Computed values

Formula  Space group  Case  experiment  Method  Remark  Computed bandgap [eV]
(100)-oriented Ni$_6$Pt$_2$Fe surface  C2/m, #12  7.7 Å thin film  -  HSE06  -  0.00
(110)-oriented half-Heusler CoNbGe surface  -  14.0 Å thin film  -  HISS  -  0.51
IrLa$_2$Ca  R$\bar{3}$m, #166  -  -  HSE12+SOC  -  0.00
Ga$_3$FeMg$_2$  P6$_3$/mmc, #194  -  -  r2SCAN  -  0.00
Ga$_2$In$_2$STe$_5$  Cm, #8  -  -  HSE06  -  0.66
Sr6MgAg  I4/mmm  (100) surface, 8.6 Å film  -  BLYP  -  0.00
HfZr2MoC4  C2/m  (010) surface, 8.1 Å film  -  v2-sregTM  -  0.00
Hf3PTe3  P21/m  (010) surface, 9.6 Å film  -  rev-vdW-DF2  -  0.00
chalcopyrite AgInS2  I-42d  -  band gap = 1.9 eV (chalcopyrite, direct, at unspecified low temperature, electroreflectance)  PBEsol  -  0.27
ordered Cd$_{0.6}$Hg$_{0.4}$S  Imm2, #44  -  -  vdW-DF3-opt2  doubtful: the gap is so narrow that the bands may be crossed or inverted  0.13
Zn$_4$Au$_2$Zr$_3$  -  (001) surface slab, ~14 Å thick ({10-11} of the parent hexagonal lattice), outermost Zn replaced by Cu  -  PBEsol  -  0.00
(110)-oriented Ga$_2$CoRu surface  Fm$\bar{3}$m, #225  6.2 Å thin film  -  HSE12s  -  0.00